{"formula": "a free-standing (101) film of 8 cation layers cut from polar orthorhombic (Pca21) HfO2", "case": "polar axis c, 1×2 cell, with 1 × (F⁻ added on the positive face and O replaced by F on the negative face) per 73 Å² cell", "xc": "one-shot HSE06 on r2SCAN+rVV10 orbitals and geometries", "remark": "not checked against measurements", "parent-crystal ΔE vs. bulk monoclinic (P21/c) [meV per cation]": 71.9, "ionisation potential shift relative to the clean slab (measured from the bulk valence band maximum, averaged over the two faces) [eV]": 0.39}
{"formula": "free-standing Hf0.5Zr0.5O2 slab (parent phase: tetragonal P42/nmc, orientation: (112), cation layers: 12)", "case": "indexed on a 3.6 × 3.6 × 5.2 Å cell, Hf and Zr in alternate planes, bare", "xc": "one-shot HSE06 on r2SCAN+rVV10 orbitals and geometries", "remark": "not checked against measurements", "parent-crystal ΔE vs. bulk monoclinic (P21/c) [meV per cation]": 125.9}
{"formula": "free-standing ZrO2 slab (parent phase: tetragonal P42/nmc, orientation: (112), cation layers: 6)", "case": "indexed on a 3.6 × 3.6 × 5.2 Å cell, bare, held to its symmetry", "xc": "LDA on r2SCAN+rVV10 geometries", "remark": "not checked against measurements", "parent-crystal ΔE vs. bulk monoclinic (P21/c) [meV per cation]": 54.7}